Simulation summary

Al2PdIr2FeTi2 (No. 115) | PBEsol+DMFT | computed band gap 0.00 eV
Al4MnCo2 (No. 107) | HSE06 hybrid DFT (remark: not the ground state; doubtful) | computed band gap 0.00 eV
HfTaNb2Ni4Si8 (I4mm), spins ferromagnetic | HSEsol | computed band gap 0.00 eV
Ag8V (No. 139) | r2SCAN meta-GGA | computed band gap 0.00 eV
Co2Cu13 (No. 12) | DFT (PBEsol) | computed band gap 0.00 eV
Ag6SeO6 (No. 148), +2% biaxial strain in the (11-20) plane | HSE06 hybrid DFT | computed band gap 0.89 eV
Sn2Li2La3 (No. 71), -2.4% biaxial strain in the (001) plane | r2SCAN meta-GGA | computed band gap 0.00 eV
HgCl2 (mercuric chloride) (No. 164) | rVV10 | computed band gap 1.91 eV [lab value: HgCl2 (Pnma): band gap 4.4 eV]
PrSCl (No. 129), +1.2% shear strain between [110] and [001] | HSE06 hybrid DFT | computed band gap 1.70 eV
Ti2CaBaO6 (No. 25), +2.4% biaxial strain in the (100) plane, other dimensions held | evGW@r2SCAN | computed band gap 5.47 eV
C6Cl4O2 (No. 14), +3% biaxial strain in the (001) plane | HSE06+D3 | computed band gap 2.63 eV
CrTi2CN2 (No. 42), at 4 GPa | HSE06 hybrid DFT | computed band gap 0.00 eV